r²SCAN predicts that Cs2IF (R-3m) has a net magnetic moment of 0.00 μB per atom.